{"compound": "CdZn6S7", "space_group": "No. 160", "method": "DFT (r2SCAN)", "hole effective mass (harmonic mean over directions) [m_e]": 0.633}
{"compound": "Ni2PtMn", "space_group": "No. 123", "method": "hybrid DFT (HSE06)", "compression modulus [GPa]": 151}
{"compound": "Na8SeO3", "space_group": "No. 221", "method": "mBJ", "calculated band-gap energy [eV]": 4.4}
{"compound": "Ta2ZrV2N5", "space_group": "No. 156", "method": "DFT (r2SCAN)", "phonon-limited basal-plane resistivity at 300 K [μΩ-cm]": 23.07, "phonon resistivity ρ_ph parallel to c at T = 300 K [μΩ-cm]": 200.2, "electron-phonon coupling strength λ": 0.314, "mean free path l_e of conduction electrons at 300 K [nm]": 13.68}
{"compound": "Cd2Hg3Se5", "space_group": "No. 160", "method": "DFT-PBEsol", "remark": "without LO-TO splitting", "highest phonon wavenumber at q = 0 (without LO–TO splitting) [cm⁻¹]": 187}
{"compound": "Ba3SrAu2O4Cl2", "space_group": "No. 8", "method": "DFT-PBEsol", "transverse sound velocity v_t of the polycrystalline aggregate [km/s]": 1.590, "Debye temperature from elastic constants [K]": 184.1}
{"compound": "Ag3SbTe4", "space_group": "I-42m", "method": "HSE12s", "remark": "doubtful", "calculated band-gap energy [eV]": 0.4}
{"compound": "SnPd2Cu", "space_group": "Fm-3m", "method": "DFT (r2SCAN)", "calculated band-gap energy [eV]": 0.0}
{"compound": "MgGeTe2", "space_group": "R-3m", "method": "PET-OMat-S (machine-learned potential)", "remark": "without LO-TO splitting", "highest phonon wavenumber at q = 0 (without LO–TO splitting) [cm⁻¹]": 208}
{"compound": "Cu2ZnTiS4", "space_group": "I-42m", "method": "hybrid DFT (HSE06)", "remark": "without LO-TO splitting", "highest phonon wavenumber at q = 0 (without LO–TO splitting) [cm⁻¹]": 413}
{"compound": "AgCu2SbTe4", "space_group": "No. 121", "system": "-1.5% (110) biaxial strain", "method": "PBEsol+D3", "density of states N(E) averaged over approximately E_F ± 0.2 eV [states/eV per atom]": 0.262}
{"compound": "NaCaLaBr6", "space_group": "P3", "method": "DFT (r2SCAN)", "atomic volume [Å³ per atom]": 28}